Calculated properties

1. Y2VMoSi2C in Cm: r²SCAN mean Bader charge (Y) 1.71 e, mean Bader charge (V) 0.92 e, mean Bader charge (Mo) 0.07 e, mean Bader charge (Si) -1.27 e, mean Bader charge (C) -1.86 e
2. V2WAl in Ama2: r²SCAN mean Bader charge (V) 0.50 e, mean Bader charge (W) -1.75 e, mean Bader charge (Al) 0.76 e